{"compound": "KHg2Cl5", "space_group": "#11", "method": "r2SCAN, of the electrons alone, at long wavelengths", "optical anisotropy Δn": 0.133, "refraction index": 1.844}
{"compound": "Mg2HgS3", "space_group": "#43", "method": "r2SCAN, of the electrons alone, at long wavelengths", "optical anisotropy Δn": 0.013, "refraction index": 2.204}
{"compound": "Na4SnO3", "space_group": "Cc", "method": "HSEsol, of the electrons alone, at long wavelengths", "optical anisotropy Δn": 0.049, "refraction index": 1.828}
{"compound": "Zn3ScMo2O8", "space_group": "P-1", "method": "HSE06, on the structure from r2SCAN+U, of the electrons alone, at long wavelengths", "optical anisotropy Δn": 0.325, "refraction index": 2.191}
{"compound": "ScCr(BO3)2", "space_group": "#148", "method": "HSE06, on the structure from r2SCAN, of the electrons alone, at long wavelengths", "optical anisotropy Δn": 0.093, "refraction index": 1.923}
{"compound": "In2S3 (indium sulfide)", "space_group": "#44", "experimental value": "In2S3 (γ, P-3m1): refractive index 3.06 (300 K, As-doped)", "method": "HSE06, of the electrons alone, at long wavelengths", "optical anisotropy Δn": 0.072, "refraction index": 2.246}
{"compound": "Ba3In4O9", "space_group": "#155", "method": "r2SCAN0, of the electrons alone, at long wavelengths", "optical anisotropy Δn": 0.039, "refraction index": 1.954}
{"compound": "Ba4Nb2O9", "space_group": "#165", "method": "r2SCAN, of the electrons alone, at long wavelengths", "optical anisotropy Δn": 0.081, "refraction index": 1.989}
{"compound": "Mg2InPN4", "space_group": "#31", "method": "r2SCAN, of the electrons alone, at long wavelengths", "optical anisotropy Δn": 0.181, "refraction index": 2.166}
{"compound": "Sm3GaS6", "space_group": "#36", "method": "r2SCAN, of the electrons alone, at long wavelengths", "optical anisotropy Δn": 0.057, "refraction index": 2.449}
{"compound": "BaMg3GeN4", "space_group": "#8", "method": "r2SCANh, of the electrons alone, at long wavelengths", "optical anisotropy Δn": 0.042, "refraction index": 2.296}
{"compound": "K2Zn6O7", "space_group": "#136", "method": "r2SCANh, of the electrons alone, at long wavelengths", "optical anisotropy Δn": 0.016, "refraction index": 1.900}
{"compound": "Ba3ZnO4", "space_group": "R-3c", "method": "HSE06, of the electrons alone, at long wavelengths", "optical anisotropy Δn": 0.035, "refraction index": 1.935}
{"compound": "B3 magnesium sulfide", "experimental value": "MgS (B1, Fm-3m): refractive index 2.271 (at 589 nm)", "method": "r2SCAN, of the electrons alone, at long wavelengths", "optical anisotropy Δn": 0.000, "refraction index": 1.939}
{"compound": "ScSbS3", "space_group": "#11", "method": "r2SCAN, of the electrons alone, at long wavelengths", "optical anisotropy Δn": 0.728, "refraction index": 2.856}
{"compound": "brüggenite (Ca(IO3)2·H2O)", "experimental value": "refractive index 1.7985 (brueggenite, at 589 nm)", "method": "r2SCAN0, of the electrons alone, at long wavelengths", "optical anisotropy Δn": 0.054, "refraction index": 1.738}
{"compound": "CdAl4P4Se", "space_group": "#8", "method": "r2SCANh, of the electrons alone, at long wavelengths", "optical anisotropy Δn": 0.067, "refraction index": 2.638}
{"compound": "ordered In0.75Al0.25Sb", "space_group": "#215", "method": "HSEsol, of the electrons alone, at long wavelengths", "optical anisotropy Δn": 0.000, "refraction index": 3.519}
{"compound": "cubic hafnium oxide", "space_group": "#225", "experimental value": "HfO2 (phase not stated): refractive index 2.08 (at 480 nm)", "method": "r2SCAN, of the electrons alone, at long wavelengths", "optical anisotropy Δn": 0.000, "refraction index": 2.215}
{"compound": "PbSb2O6-type SrSb2O6", "space_group": "P-31m", "method": "r2SCANh, of the electrons alone, at long wavelengths", "optical anisotropy Δn": 0.157, "refraction index": 1.768}
{"compound": "KCuZnTe2", "space_group": "#119", "method": "r2SCAN, of the electrons alone, at long wavelengths", "optical anisotropy Δn": 0.264, "refraction index": 2.583}
{"compound": "NaAg3O2", "space_group": "#72", "method": "r2SCAN, of the electrons alone, at long wavelengths", "optical anisotropy Δn": 0.178, "refraction index": 2.461}
{"compound": "InAl2As3", "space_group": "#9", "method": "r2SCANh, of the electrons alone, at long wavelengths", "optical anisotropy Δn": 0.024, "refraction index": 2.963}
{"compound": "LuAl(BO3)2", "space_group": "#148", "method": "HSE06, of the electrons alone, at long wavelengths", "optical anisotropy Δn": 0.072, "refraction index": 1.758}
{"compound": "w-aluminum nitride", "experimental value": "refractive index 2.15 (wurtzite, 300 K, infrared)", "method": "r2SCAN, of the electrons alone, at long wavelengths", "optical anisotropy Δn": 0.047, "refraction index": 2.050}
{"compound": "HoTiTaO6", "space_group": "#14", "method": "r2SCANh, of the electrons alone, at long wavelengths", "optical anisotropy Δn": 0.089, "refraction index": 2.133}
{"compound": "CuPt-ordered GaAs0.5P0.5", "method": "HSE06+D3, of the electrons alone, at long wavelengths", "optical anisotropy Δn": 0.001, "refraction index": 3.091}
{"compound": "Sn3WO6", "space_group": "P1", "method": "r2SCAN, of the electrons alone, at long wavelengths", "optical anisotropy Δn": 0.176, "refraction index": 1.975}
{"compound": "Na3BiO(OH)4·2H2O", "space_group": "#2", "method": "r2SCAN, of the electrons alone, at long wavelengths", "optical anisotropy Δn": 0.099, "refraction index": 1.662}
{"compound": "sodalite-type Ca4Al6O12Te", "method": "r2SCANh, of the electrons alone, at long wavelengths", "optical anisotropy Δn": 0.000, "refraction index": 1.676}
{"compound": "Ba3Mo2O7", "space_group": "I4/mmm", "method": "HSE06, on the structure from r2SCAN+U, of the electrons alone, at long wavelengths", "optical anisotropy Δn": 0.093, "refraction index": 2.432}
{"compound": "ordered Mg0.5Cd0.5Ga2S4", "space_group": "#81", "method": "r2SCANh, of the electrons alone, at long wavelengths", "optical anisotropy Δn": 0.021, "refraction index": 2.215}